r2SCAN run on tetragonal PtPdNi6 (space group P4/mmm), Mn(Pd), on 1 of 4 sublattice sites finished: density of states within about 0.4 eV of the Fermi level = 1.000 states/eV per atom, spin polarisation near the Fermi level = -68.46 %, net spin moment of the cell = 25.26 μB, largest spin moment on one atom = 3.717 μB
HSE06 run on monoclinic Ag7Cu2 (space group C2/m), neutral V(Ag) (site 3 of 4), 36-atom simulation cell finished: density of states within about 0.4 eV of the Fermi level = 0.239 states/eV per atom
LDA run on trigonal VPt3S8 (space group P-3m1), Bi(Pt) (site 1 of 2), on 1 of 9 sublattice sites (remark: doubtful: it includes the strain energy of another functional's geometry) finished: substitution energy = 1.61 eV
PBEsol run on tetragonal CmSe2 (space group P4/nmm), As(Se) (8-fold site), on 1 of 16 sublattice sites finished: substitution energy = 0.15 eV
r2SCAN+D3(BJ) run on Zr2SO3I4 (space group P1) (remark: doubtful) finished: hole mass (harmonic mean over directions) = 1.595 m_e
r2SCAN0 run on hexagonal SrAl2P2 (space group P63/mmc) finished: calculated widest gap near the Fermi level = 1.460 eV, calculated gap between filled and empty levels = 1.460 eV
HSE06 run on tetragonal GdCuOSe (space group P4/nmm) (remark: doubtful: it includes the strain energy of another functional's geometry) finished: energy of formation = -2.11 eV/atom
GW (G₀W₀@r2SCAN) run on rhombohedral BaNi2As2O8 (space group R-3), P(As), on 1 of 8 sublattice sites finished: calculated widest gap near the Fermi level = 4.651 eV, calculated gap between filled and empty levels = 4.651 eV
HSE06 run on rhombohedral ZnBi2MnO6 (space group R3), neutral V(O) (3-fold site), 30-atom supercell, referenced to the pure elements finished: defect formation energy = 2.92 eV
SevenNet-l3i5+D3(BJ) (machine-learned potential) run on Ba2Sr4TiO8 (space group I4/mmm) finished: shear modulus (Hill average) = 48.14 GPa, Young's modulus (Hill average) = 121.6 GPa, highest zone-centre vibration of the computed cell = 539.2 cm⁻¹, Poisson's ratio (Hill average) = 0.263, longitudinal speed of sound in a polycrystal = 5.546 km/s, transverse speed of sound in a polycrystal = 3.144 km/s
MACE-MPA-0 (machine-learned potential) run on hexagonal Nb2PtAl3 (space group P63/mmc) finished: bulk modulus = 171 GPa
r2SCAN run on NbW2MoCo8 (space group P-4m2), Bi substituting for W, 1 in 4 (remark: doubtful: two programs disagree under PBEsol) finished: net spin moment of the cell = 30.18 μB
LDA run on TiMoSe4, As(Se) (next to 1 Mo and 2 Ti) in a sheet, 4.17% As doping finished: density of states within about 0.4 eV of the Fermi level = 0.632 states/eV per atom
r2SCAN run on D019 MoIr3, Cr(Ir), on 1 of 18 sublattice sites finished: substitution energy = 0.29 eV
r2SCAN run on hexagonal CrRu2 (space group P63/mmc) finished: density of states within about 0.2 eV of the Fermi level = 0.741 states/eV per atom
mTASK run on orthorhombic Ni3Cu (space group Imm2), (100) slab, thickness t = 7.4 Å finished: net moment = 0.51 μB/atom
optB88-vdW run on monoclinic La6Sc3Pd2Ir10Sb9 (space group C2), pair in the middle configuration (remark: doubtful: it includes the strain energy of another functional's geometry) finished: interaction energy of the pair (negative for attraction) = 0.067 eV
PBEsol run on trigonal BaGaGeH (space group P3m1), (11-20) slab, thickness t = 6.5 Å finished: work function = 3.71 eV
HSE06 run on orthorhombic Hf3CSb (space group Cmcm), B(C), on 1 of 6 sublattice sites finished: density of states within about 0.4 eV of the Fermi level = 0.338 states/eV per atom
B1WC run on monoclinic Cu2HfSe2S (space group P21/m) finished: onset of strong absorption (10 per μm) = 2.357 eV, reflectance at 589 nm = 31.56 %, refractive index at 589 nm = 3.525, extinction coefficient at 589 nm = 0.355, refractive index at 193 nm = 2.125, extinction coefficient at 193 nm = 1.457
r2SCAN run on orthorhombic Co6Al5Ge (space group Cmmm), (010) slab, thickness t = 12.0 Å finished: density of states within about 0.2 eV of the Fermi level = 0.345 states/eV per atom, spin polarisation near the Fermi level = 2.39 %, largest spin moment on one atom = 1.128 μB
HSE06 run on hexagonal Nb4BC7 (space group P-6m2) finished: energy of formation = 0.51 eV/atom
HSE03+SOC run on monoclinic W2GeSi3 (space group P21/m), (100) slab, thickness t = 9.1 Å finished: calculated band gap = 0.00 eV
HSE06 run on monoclinic CaSnAs2O8 (space group C2/m), neutral V(As), 48-atom supercell, referenced to the pure elements finished: defect formation energy = 8.48 eV
PBEsol run on ZrNbAl4 (space group F-43m), Sc substituting for Zr, 1 in 4 finished: density of states within about 0.4 eV of the Fermi level = 0.390 states/eV per atom
PBEsol run on rhombohedral In2BiTe (space group R-3m), neutral Bi(i), 28-atom simulation cell (remark: doubtful) finished: density of states within about 0.4 eV of the Fermi level = 0.392 states/eV per atom
r2SCAN run on tetragonal BaMg2Sn2 (space group P4/nmm), (100) slab, thickness t = 7.3 Å finished: density of states within about 0.2 eV of the Fermi level = 0.351 states/eV per atom
PBEsol run on tetragonal Hg3ZnSe4 (space group I-42m) finished: bulk modulus = 55 GPa
HSE06 run on tetragonal KTlCl4 (space group I41/a), (101) slab, thickness t = 12.6 Å finished: surface energy = 0.09 J/m2
r2SCAN run on VCo5Zn2 (space group I4/mmm), neutral Co vacancy (next to 6 Co, 2 V and 4 Zn), 32-atom cell, from the pure elements (remark: doubtful) finished: defect formation energy = -1.70 eV
PET-MAD-S 1.6 (machine-learned potential) run on Mo2As2P (space group Imm2) finished: shear modulus (Hill average) = 101.5 GPa, Young's modulus (Hill average) = 243.8 GPa, highest zone-centre vibration of the computed cell = 448.3 cm⁻¹, energy of mixing from Mo2P3 and Mo2As3 in the P-6m2 structure = 34.34 meV/atom, Poisson's ratio (Hill average) = 0.201, longitudinal speed of sound in a polycrystal = 6.094 km/s
BEEF-vdW run on triclinic Sc7WSi16 (space group P-1), closely spaced dopants finished: density of states within about 0.4 eV of the Fermi level = 0.325 states/eV per atom